Calculated properties

Calculations on Pd$_5$CoAs (space group P4/mmm) with PBEsol+DMFT yield a maximum long-time d-shell magnetic moment in the paramagnetic phase of 1.914 μ_B and a largest instantaneous d-shell magnetic moment of 2.015 μ_B.
With PBEsol+DMFT, we obtain for the (100) surface of orthorhombic AgNbSe3 (space group Cmcm) (3.5 Å film) a maximum long-time d-shell magnetic moment in the paramagnetic phase of 0.054 μ_B and a largest instantaneous d-shell magnetic moment of 1.669 μ_B.
Calculations on substitutional silicon on the arsenic site ($\mathrm{Si_{As}}$) (site 2 of 3) in Cu$_3$MnSr$_2$As$_4$ (space group P$\bar{4}$m2) (1 in every 16 substituted) with PBEsol+DMFT (remark: not the ground state) yield a maximum long-time d-shell magnetic moment in the paramagnetic phase of 3.718 μ_B and a largest instantaneous d-shell magnetic moment of 3.824 μ_B.
With PBEsol+DMFT, we obtain for InCo$_3$Sc$_2$ (space group P6$_3$/mmc) a maximum long-time d-shell magnetic moment in the paramagnetic phase of 0.401 μ_B, a largest instantaneous d-shell magnetic moment of 1.486 μ_B and a ratio of the quasiparticle effective mass to the band mass of 1.617.
Calculations on FeLa$_2$LiO$_6$ (space group R$\bar{3}$) with PBEsol+DMFT (remark: not the ground state) yield a maximum long-time d-shell magnetic moment in the paramagnetic phase of 2.821 μ_B and a largest instantaneous d-shell magnetic moment of 3.092 μ_B.
With PBEsol+DMFT, we obtain for a substitutional Si impurity at the Ge site (Si<sub>Ge</sub>) (site 2 of 3) in Cr<sub>6</sub>Ge<sub>6</sub>Ho (space group P6/mmm, #191) (doped with 16.7% silicon) a maximum long-time d-shell magnetic moment in the paramagnetic phase of 0.386 μ_B and a largest instantaneous d-shell magnetic moment of 1.971 μ_B.
Calculations on Cr3AgO8 (space group P-1) with PBEsol+DMFT yield a maximum long-time d-shell magnetic moment in the paramagnetic phase of 2.818 μ_B and a largest instantaneous d-shell magnetic moment of 3.002 μ_B.
With PBEsol+DMFT, we obtain for Co2NiGa3 (space group P4/mmm) a maximum long-time d-shell magnetic moment in the paramagnetic phase of 0.186 μ_B, a largest instantaneous d-shell magnetic moment of 1.373 μ_B and a ratio of the quasiparticle effective mass to the band mass of 1.399.
Calculations on substitutional zinc on the nickel site ($\mathrm{Zn_{Ni}}$) in L10 PtNi (space group P4/mmm) (1 in every 16 substituted) with PBEsol+DMFT yield a maximum long-time d-shell magnetic moment in the paramagnetic phase of 0.411 μ_B and a largest instantaneous d-shell magnetic moment of 1.070 μ_B.
With PBEsol+DMFT, we obtain for substitutional gold on the nickel site ($\mathrm{Au_{Ni}}$) (next to 3 Fe and 9 Ni) in Ni$_8$Co$_3$Fe (space group P$\bar{3}$1m) (1 in every 24 substituted) a maximum long-time d-shell magnetic moment in the paramagnetic phase of 2.517 μ_B and a largest instantaneous d-shell magnetic moment of 2.745 μ_B.
With PBEsol+DMFT, we obtain for substitutional zirconium on the niobium site ($\mathrm{Zr_{Nb}}$) (4-fold site) in Nb$_5$SrO$_8$ (space group P4/m) (1 in every 10 substituted) a maximum long-time d-shell magnetic moment in the paramagnetic phase of 0.061 μ_B and a largest instantaneous d-shell magnetic moment of 1.541 μ_B.
With PBEsol+DMFT, we obtain for substitutional silicon on the germanium site ($\mathrm{Si_{Ge}}$) in Cu$_4$Mn$_3$Ge$_2$ (space group P$\bar{6}$2m) (1 in every 6 substituted) a maximum long-time d-shell magnetic moment in the paramagnetic phase of 2.942 μ_B and a largest instantaneous d-shell magnetic moment of 3.225 μ_B.
Calculations on substitutional magnesium on the cobalt site ($\mathrm{Mg_{Co}}$) in CoMnGe (space group P6$_3$/mmc) (1 in every 12 substituted) with PBEsol+DMFT yield a maximum long-time d-shell magnetic moment in the paramagnetic phase of 2.782 μ_B and a largest instantaneous d-shell magnetic moment of 3.117 μ_B.
With PBEsol+DMFT, we obtain for substitutional phosphorus on the nitrogen site ($\mathrm{P_{N}}$) in MoTiCN (space group P6$_3$mc) (1 in every 8 substituted) a maximum long-time d-shell magnetic moment in the paramagnetic phase of 0.247 μ_B and a largest instantaneous d-shell magnetic moment of 1.736 μ_B.
With PBEsol+DMFT, we obtain for substitutional ruthenium on the vanadium site ($\mathrm{Ru_{V}}$) in beta-V$_2$Cu$_3$O$_8$ (1 in every 4 substituted) (remark: not the ground state) a maximum long-time d-shell magnetic moment in the paramagnetic phase of 0.858 μ_B and a largest instantaneous d-shell magnetic moment of 1.518 μ_B.
With PBEsol+DMFT, we obtain for NiPt$_2$ (space group I4/mmm) a maximum long-time d-shell magnetic moment in the paramagnetic phase of 0.349 μ_B, a largest instantaneous d-shell magnetic moment of 1.063 μ_B and a ratio of the quasiparticle effective mass to the band mass of 1.441.
With PBEsol+DMFT, we obtain for a neutral Ga vacancy in VIrCoGa (space group F-43m) (32-atom cell) a maximum long-time d-shell magnetic moment in the paramagnetic phase of 1.140 μ_B and a largest instantaneous d-shell magnetic moment of 1.888 μ_B.
Calculations on substitutional antimony on the arsenic site ($\mathrm{Sb_{As}}$) in NiPt$_5$As (space group Pmmm) (1 in every 4 substituted) with PBEsol+DMFT yield a maximum long-time d-shell magnetic moment in the paramagnetic phase of 0.561 μ_B and a largest instantaneous d-shell magnetic moment of 1.062 μ_B.
Calculations on Cr$_2$CoTe$_4$ (space group C2/m) with PBEsol+DMFT yield a maximum long-time d-shell magnetic moment in the paramagnetic phase of 3.411 μ_B and a largest instantaneous d-shell magnetic moment of 3.629 μ_B.
Calculations on a neutral Ti vacancy (site 1 of 2) in Ti2Ta2CoAl7 (space group Imm2) (24-atom cell) with PBEsol+DMFT yield a maximum long-time d-shell magnetic moment in the paramagnetic phase of 0.394 μ_B and a largest instantaneous d-shell magnetic moment of 1.631 μ_B.
With PBEsol+DMFT, we obtain for RhCo$_5$Mn$_2$Ti$_8$ (space group I4/mmm) a maximum long-time d-shell magnetic moment in the paramagnetic phase of 0.531 μ_B, a largest instantaneous d-shell magnetic moment of 1.803 μ_B and a ratio of the quasiparticle effective mass to the band mass of 1.462.
With PBEsol+DMFT, we obtain for NiCo$_3$Se$_4$S$_4$ (space group C2/m) a maximum long-time d-shell magnetic moment in the paramagnetic phase of 0.101 μ_B, a largest instantaneous d-shell magnetic moment of 1.362 μ_B and a ratio of the quasiparticle effective mass to the band mass of 1.140.
Calculations on substitutional nickel on the germanium site ($\mathrm{Ni_{Ge}}$) in Cu2Sb-type AlMnGe (with 12.5% nickel) with PBEsol+DMFT yield a maximum long-time d-shell magnetic moment in the paramagnetic phase of 2.061 μ_B and a largest instantaneous d-shell magnetic moment of 2.644 μ_B.
Calculations on WHfMn$_2$O$_8$ (space group Cmmm) with PBEsol+DMFT (remark: not the ground state) yield a maximum long-time d-shell magnetic moment in the paramagnetic phase of 3.897 μ_B and a largest instantaneous d-shell magnetic moment of 3.975 μ_B.